Calculated properties

compound	symmetry	system	functional	result
InAl₂N₃	Imm2	+3.6% biaxial strain in the (001) plane, other dimensions held	revPBE0	theoretical smallest direct gap 3.356 eV
Ta₂NbAu	P4/mmm	-	PET-MAD-S 1.6 (machine-learned potential)	wavenumber of the lowest-lying optical phonon at the Brillouin zone centre (negative if imaginary) 100.9 1/cm